First-principles data

| Formula | System | Theory | Remark | Result |
|---|---|---|---|---|
| clean Pt(111) surface | one impact of a neutral 4 eV Xe atom, incident at 45° from the normal, on a line that passes 1.31 Å from Pt at the top and 1.61 Å from Pt at the top, slab at 0 K, depths below the host's highest atom, negative above it | r2SCAN molecular dynamics | one trajectory, not a mean | projectile's kinetic energy 161 fs into the simulation 2.07 eV; projectile's kinetic energy 173 fs into the simulation 2.03 eV; projectile's kinetic energy 245 fs into the simulation 2.68 eV; projectile's kinetic energy 305 fs into the simulation 2.76 eV; projectile's kinetic energy 335 fs into the simulation 2.73 eV; projectile's kinetic energy 407 fs into the simulation 2.67 eV |
| clean W(110) surface | one impact of a neutral 25 eV Cl atom, incident along the normal, aimed at a point 0.1 Å from the highest W atom, on a line that passes 0.10 Å from W at the top and 1.48 Å from W 2.1 Å below the top, slab at 0 K, depths below the host's highest atom, negative above it | r2SCAN molecular dynamics | one trajectory, not a mean | projectile's kinetic energy 0.7 fs into the simulation 26.63 eV; projectile's kinetic energy 5.9 fs into the simulation 27.65 eV; projectile's kinetic energy 11 fs into the simulation 28.30 eV; projectile's kinetic energy 16.3 fs into the simulation 19.91 eV; projectile's kinetic energy 20.4 fs into the simulation 0.85 eV; projectile's kinetic energy 27.4 fs into the simulation 13.92 eV |